Calculated properties

In4C2SSe (space group I-4) | SOGGA (remark: without LO-TO splitting) | ω_max(Γ) 622 cm⁻¹
YScCu2Te4 (space group P2/m) | HSE06 | computed E_g (direct) 1.212 eV | optical transition energy (median) 3.905 eV